DFT results

formula & symmetry & system & method & remark & result & lab value \\
\hline
WTaS₃Se & Pm, monoclinic & isolated sheet, 3-layer slab & r²SCAN+D3(BJ) & - & electronic density of states near the Fermi level (within about 0.2 eV) 0.351 states/eV per atom & - \\
CrTaN & P31m, trigonal & (101̄0) facet, 4.4 Å thin film & HISS & - & maximum local spin moment 2.936 μ_B & - \\
Heusler GaFe₂Ti & - & neutral Ga-on-Ti antisite (GaTi), calculated in a cell of 32 atoms & BEEF-vdW & - & electronic density of states near the Fermi level (within about 0.4 eV) 0.876 states/eV per atom; spin polarization ratio near the Fermi energy -47.19 %; maximum local spin moment 0.984 μ_B & - \\
Ta3V3Si2Ge & P-6 & - & MS2 & doubtful: it includes the strain energy of another functional's geometry & ΔEf -0.5 eV/atom & - \\
ScSbTe & Pnma, orthorhombic & (010) facet, 4.0 Å thin film & PBEsol & - & electronic density of states near the Fermi level (within about 0.2 eV) 1.072 states/eV per atom & - \\
Zn₄Cd₂SeTe₅ & P3m1, trigonal & - & r²SCAN+D3(BJ) & - & theoretical largest eigenvalue gap in the neighborhood of the Fermi level 0.794 eV; theoretical HOMO-LUMO gap 0.794 eV & - \\
CoRuMo₂Ta₄ & R3̄m, rhombohedral & neutral Ta-site vacancy (VTa) (next to 1 Co, 4 Mo and 3 Ru), supercell size: 32 atoms, reference: pure elements & PET-OMat-S (machine-learned potential) & - & formation energy E_f 3.2 eV & - \\
Nb2Cr3Al & R-3m & neutral Al-on-Cr antisite, 24-atom cell, from the pure elements & r²SCAN+rVV10 & - & formation energy E_f -0.3 eV & - \\
CrB-type YSi & - & - & r²SCAN+D3(BJ)-ATM & - & ΔEf -0.9 eV/atom & formation enthalpy = -135 kJ/mol, or -0.698 eV/atom (298 K) \\
PtLa & Fm3̄m, cubic & (110) facet, 16.8 Å thin film & rev-vdW-DF2 & - & surface energy 1.2 J/m^2 & - \\
VCa₂O₄ & - & film, in (010) orientation,, ~14 Å thick, indexed on the ordered crystal's axes & r2SCAN & - & ionization energy 2.9 eV & - \\
PtZrSi₂ & Cmcm, orthorhombic & Ga atom occupying a Si lattice site (GaSi) (3-fold site), 1 of 36 replaced & HSE06 & - & electronic density of states near the Fermi level (within about 0.4 eV) 0.196 states/eV per atom & - \\